First-principles data

| Compound | Case | Theory | Remark | Shortest O–Mo bond length between adsorbate and surface [Å] | O-H bond length of the adsorbed species [Å] |
|---|---|---|---|---|---|
| O-precovered Mo(110) (15.2 O per nm²) with adsorbed OH | simulation cell of 1.12 nm² in the surface plane | rev-vdW-DF2 | the surface itself rearranges | 1.90 | 0.98 |